Simulation summary

compound	space group	functional	ionization energy [eV]
Zn3MgSe4(102) surface	I-42m, tetragonal	r2SCAN+rVV10	6.11
SrHfB2O6(01-12) surface	R-3, rhombohedral	r²SCAN	7.52
HfAl2O5(011) surface	Cmcm, orthorhombic	r²SCAN	6.77
Ga2Se5(20-1) surface	C2/m, monoclinic	r²SCAN	5.59